{"compound": "bare, unpassivated (-111) surface of the monoclinic polymorph of HfO2", "system": "surface O atom (bonded to 2 Hf, and to Sn of the adsorbate; 0.1 Å above the adsorbate-free surface's top heavy atom) beside the adsorbed product of the step Sn(NMe2)4 → Sn(NMe2)3* + NMe2*, adsorbate coverage of 0.76 per nm²", "method": "PBEsol ΔSCF on r2SCAN+rVV10 geometries", "remark": "its lab check passed, but had no case like this; the product may have lower forms", "BE(O 1s) relative to E_vac of the surface prior to adsorption (single-line experimental calibration) [eV]": 535.71, "O 1s chemical shift referenced to the substrate's own O 1s line [eV]": 0.06}